clean (0001) surface of ruthenium, reaction [C6H15O3Si]* + Ru(tmm)(CO)3 → [C6H15O3Si]Ru(tmm)(CO)2* + CO (Ru(tmm)(CO)3 = tricarbonyl(trimethylenemethane)ruthenium) at a full inhibitor layer of trimethoxy(propyl)silane (bound by Si(nPr)(OMe)3 → SiC6H15O3* + ½ H2; 1.9 per nm²), 1.57 nm² supercell, gas pressure 10 Pa
functional: transition-state theory on rev-vdW-DF2//r2SCAN+rVV10
remark: not checked against measurements; an unconfirmed saddle; the separated products may be too high; with estimated vibrations
base-10 logarithm of the per-site net rate in s⁻¹ at 150 °C, assuming no competing reactions: -18.8
base-10 logarithm of the per-site net rate in s⁻¹ at 250 °C, assuming no competing reactions: -15.5
base-10 logarithm of the per-site net rate in s⁻¹ at 350 °C, assuming no competing reactions: -13.1

amorphous SiO2 with 4.1 OH/nm², reaction Ru(chd)(CO)3 → Ru(chd)(CO)2* + CO (Ru(chd)(CO)3 = tricarbonyl(1,3-cyclohexadiene)ruthenium), 1.45 nm² supercell, gas pressure 10 Pa
functional: transition-state theory on optB88-vdW//r2SCAN+rVV10
remark: r2SCAN+rVV10 missed its lab check on sticking probabilities; a lower path may exist; one patch of a glass that a learned potential made; the slab has a lower form; with estimated vibrations
base-10 logarithm of the per-site net rate in s⁻¹ at 150 °C, assuming no competing reactions: -8.1
base-10 logarithm of the per-site net rate in s⁻¹ at 250 °C, assuming no competing reactions: -6.6
base-10 logarithm of the per-site net rate in s⁻¹ at 350 °C, assuming no competing reactions: -5.6
base-10 logarithm of the per-site net rate in s⁻¹ at 450 °C, assuming no competing reactions: -4.8

amorphous HfO2 with 6.7 OH/nm², reaction O-H* + Hf(MeCp)2Me(OMe) → O-Hf(MeCp)2Me* + MeOH (Hf(MeCp)2Me(OMe) = methoxo(methyl)bis(methylcyclopentadienyl)hafnium) at a full inhibitor layer of (dimethylamino)trimethylsilane (bound by SiMe3(NMe2) + H* → SiC3H9* + C2H7N; 2.5 per nm²), less one molecule per cell,, 1.19 nm² supercell, gas pressure 10 Pa
functional: transition-state theory on optB88-vdW//r2SCAN+rVV10
remark: not checked against measurements; one patch of a glass that a learned potential made; with estimated vibrations
base-10 logarithm of the per-site net rate in s⁻¹ at 150 °C, assuming no competing reactions: -9.6
base-10 logarithm of the per-site net rate in s⁻¹ at 250 °C, assuming no competing reactions: -8.0
base-10 logarithm of the per-site net rate in s⁻¹ at 350 °C, assuming no competing reactions: -7.6

amorphous Al2O3 with 7.2 OH/nm², reaction [C6H6N]* + Mo(C6H6)2 → [C6H6N]Mo(C6H6)* + C6H6 at a full inhibitor layer of aniline (bound by aniline + OH* → C6H6N* + H2O; 4.5 per nm²), 1.11 nm² supercell, gas pressure 10 Pa
functional: transition-state theory on HSE06-D3(BJ)//r2SCAN+rVV10
remark: not checked against measurements; a higher saddle may lie on the way; a structure isn't fully relaxed; from a constrained structure, not a true saddle; one patch of a glass that a learned potential made; the slab has a lower form; with estimated vibrations
base-10 logarithm of the per-site net rate in s⁻¹ at 150 °C, assuming no competing reactions: -59.3
base-10 logarithm of the per-site net rate in s⁻¹ at 250 °C, assuming no competing reactions: -47.8
base-10 logarithm of the per-site net rate in s⁻¹ at 350 °C, assuming no competing reactions: -39.9

pristine (100) surface of TiN, reaction [C5H7O2]* + Ru(C6H6)(chd) → [C5H7O2]Ru(C6H6)* + chd (Ru(C6H6)(chd) = (benzene)(1,3-cyclohexadiene)ruthenium) at a full inhibitor layer of acetylacetone (enol) (bound by Hacac → C5H7O2* + ½ H2; 3.4 per nm²), less one molecule per cell,, 1.78 nm² supercell, gas pressure 10 Pa
functional: transition-state theory on rev-vdW-DF2//r2SCAN+rVV10
remark: not checked against measurements; a higher saddle may lie on the way; a spectator ligand has slipped on or left its metal; from a constrained structure, not a true saddle; its electronic state is in doubt; the separated products may be too high; with estimated vibrations
base-10 logarithm of the per-site net rate in s⁻¹ at 150 °C, assuming no competing reactions: -33.7
base-10 logarithm of the per-site net rate in s⁻¹ at 250 °C, assuming no competing reactions: -27.4
base-10 logarithm of the per-site net rate in s⁻¹ at 350 °C, assuming no competing reactions: -23.2

clean (110) surface of tungsten, reaction [C2H3O2]* + Hf(MeCp)2Me(OMe) → Me* + [C2H3O2]Hf(MeCp)2(OMe)* (Hf(MeCp)2Me(OMe) = methoxo(methyl)bis(methylcyclopentadienyl)hafnium) at a full inhibitor layer of acetic acid (bound by AcOH → C2H3O2* + ½ H2; 7.4 per nm²), 1.48 nm² supercell, gas pressure 10 Pa
functional: transition-state theory on r2SCAN+rVV10
remark: not checked against measurements; from a constrained structure, not a true saddle; the final products' energy is unknown; with estimated vibrations
base-10 logarithm of the per-site net rate in s⁻¹ at 150 °C, assuming no competing reactions: -83.1
base-10 logarithm of the per-site net rate in s⁻¹ at 250 °C, assuming no competing reactions: -68.2
base-10 logarithm of the per-site net rate in s⁻¹ at 350 °C, assuming no competing reactions: -58.1

amorphous Si3N4, surface groups: 4.3 NH2/nm² + 4.3 NH/nm², reaction [C2H3O2]* + MoO2Cl2 → Cl* + [C2H3O2]MoO2Cl at a full inhibitor layer of acetic acid (bound by AcOH + NH2* → C2H3O2* + NH3; 4.3 per nm²), less one molecule per cell,, 1.16 nm² supercell, gas pressure 10 Pa
functional: transition-state theory on r2SCAN+rVV10
remark: not checked against measurements; from a constrained structure, not a true saddle; its edge-sharing tetrahedra may be unusually reactive; one patch of a glass that a learned potential made; the slab has a lower form; with estimated vibrations
base-10 logarithm of the per-site net rate in s⁻¹ at 250 °C, assuming no competing reactions: -6.7
base-10 logarithm of the per-site net rate in s⁻¹ at 400 °C, assuming no competing reactions: -5.3
base-10 logarithm of the per-site net rate in s⁻¹ at 550 °C, assuming no competing reactions: -4.4

bare Mo(110), reaction [C2H5O]* + Mo(NtBu)2(NMe2)2 → NMe2* + [C2H5O]Mo(NtBu)2(NMe2) (Mo(NtBu)2(NMe2)2 = bis(tert-butylimido)bis(dimethylamido)molybdenum) at a full inhibitor layer of ethanol (bound by EtOH → C2H5O* + ½ H2; 5.9 per nm²), less one molecule per cell,, 1.54 nm² cell, gas at 10 Pa
functional: transition-state theory on rev-vdW-DF2//r2SCAN+rVV10
remark: not checked against measurements; a lower path may exist; an unconfirmed saddle; the reference layer relaxed to a lower form; with estimated vibrations
base-10 logarithm of the per-site net rate in s⁻¹ at 150 °C, assuming no competing reactions: -32.3
base-10 logarithm of the per-site net rate in s⁻¹ at 250 °C, assuming no competing reactions: -27.4
base-10 logarithm of the per-site net rate in s⁻¹ at 350 °C, assuming no competing reactions: -24.0